At the r2SCAN level, a Ga atom (bonded to 4 O; 2.45 Å from the defect) at interstitial H (charge -1; as H on metal; nearest metals Ga at 1.5 Å, Ga at 2.5 Å, Zn at 2.8 Å, Ga at 3.3 Å and Ga at 3.4 Å) in low-density amorphous InGaZnO4 (5.53 g/cm³) (remark: such values missed their lab check; a learned potential made the glass; usually not the lowest form at this charge; includes a lasting rearrangement of the glass) shows a quadrupole coupling C_Q of ⁷¹Ga of 11.7 MHz and a field-gradient asymmetry η of 0.51.